First-principles data

crystal, space group, system, method, remark, result
tetragonal Hf₄FeSi, P4/mcc, "(101) surface plane, film thickness 4.1 Å", DFT (PBEsol), -, computed band gap 0.00 eV
tetragonal ordered PdIn₀.₅Al₀.₅, P4/mmm, "(110) surface plane, film thickness 13.0 Å", r2SCAN+SOC, doubtful: it includes the strain energy of another functional's geometry, surface energy 1.09 J/m²
tetragonal FeCo₄Al₃, P4/mmm, "(110) surface plane, film thickness 4.0 Å", HSE06 hybrid DFT, -, computed band gap 0.00 eV
cubic La₄Po₃Te, Pm3̄m, -, LAK, doubtful: it includes the strain energy of another functional's geometry, formation energy -1.39 eV per atom
orthorhombic Cs₄H₃Br, Pmmm, -, DFT (PBEsol), doubtful, hole mass (harmonic mean over directions) 0.824 m_e
La₅RuTe₄, -, "slab model of the (001) surface, slab thickness of about 10 Å, surface indexed in the ordered cell", r2SCAN meta-GGA, -, work function 3.28 eV
NaGaCl4, P212121, "Cd substituting for Na, 1 in 4", DFT (PBEsol), -, substitution energy 3.29 eV
tetragonal PdIn₄, P4/nbm, "(101) surface plane, film thickness 6.4 Å", rMS-RPBEl, doubtful: it includes the strain energy of another functional's geometry, surface energy 0.56 J/m²